DFT results

| formula | symmetry | system | functional | remark | result |
|---|---|---|---|---|---|
| Sn5SiGe6 | P31m | - | vdW-DF-cx | - | calculated widest DOS gap near the Fermi level E_F 0.228 eV; calculated HOMO-LUMO energy gap ΔE_HL 0.228 eV |
| cesium hafnium chloride Cs₂HfCl₆ | Fm3̄m | (111) slab, slab thickness = 17.8 Å | GGA-PBEsol | - | ionization potential (IP) 6.81 eV |
| Al2 Se1 Te1 | P3m1 | Sb_Te center (site 1 of 2), 1-in-8 replacement | r2SCAN+D3(BJ) | - | length of lattice vector a 3.916 Å; lattice parameter c 16.61 Å; avg. dopant–NN distance (3 neighbors) 2.629 Å; volumetric strain based on volume per atom -1.307 % |
| Al5P3N2 | R3m | (11-20) surface, 3.6 Å film | r²SCAN | doubtful: it includes the strain energy of another functional's geometry | γ_surf 0.39 J m⁻² |